Sc3Cu2Li [P4/mmm] / HSE06 / ΔH_f -0.13 eV atom⁻¹
hexagonal Y3RuTl3Ge2 [P-62m] / r2SCAN / ΔH_f -0.50 eV atom⁻¹
tetragonal Ba2GaNbO6 [P4/mmm] / HSE06 / ΔH_f -2.72 eV atom⁻¹
cubic MoRuCo4 [F-43m] / r2SCAN (remark: doubtful) / ΔH_f 0.04 eV atom⁻¹
rhombohedral GeNS3 [R-3] / r2SCAN+rVV10 / ΔH_f 0.28 eV atom⁻¹
tetragonal Ca4SnTe5 [I4/mmm] / r2SCAN / ΔH_f -1.58 eV atom⁻¹
tetragonal MgPtPd2 [P4/mmm] / r2SCAN / ΔH_f -0.52 eV atom⁻¹
monoclinic Cr3Al4In4 [Cm] / r2SCAN (remark: not the ground state) / ΔH_f 0.14 eV atom⁻¹